Computed values

Within PBEsol, the hexagonal AlAuC2V4 (11-20) surface (P-6m2) (4.3-Å-thick slab) is found to have a work function φ of 4.31 eV.
the orthorhombic Ag3Sn (1 0 0) surface (Imm2) (4.7-Å-thick slab) was studied in PBEsol (remark: doubtful), where its work function φ equals 4.40 eV.
Within r2SCAN, a two-dimensional crystal of monoclinic PdTa2Te6 (C2/m) (2-layer stack) is found to have a work function φ of 4.80 eV.
The (111) surface of Mn3Pt (Pm-3m) (6.2 Å film) was studied in HSE06 (remark: doubtful), where its work function φ equals 4.42 eV.
Within r2SCAN+SOC, the (110) surface of Mg4IrCu (P4/mmm) (9.1 Å film) is found to have a work function φ of 4.07 eV.
the orthorhombic SnZr3 (0 0 1) surface (Cmcm) (5.1-Å-thick slab) was studied in r2SCAN+SOC, where its work function φ equals 3.97 eV.
A (001) film of Cr2Rh5 (about 10 Å thick ({11-23} on the underlying hexagonal axes), with Ir for the outermost Rh) was studied in PBEsol, where its work function φ equals 4.79 eV.
Within mBEEF, the monoclinic GaIn6Sn2 (1 0 0) surface (C2/m) (12.4-Å-thick slab) is found to have a work function φ of 4.25 eV.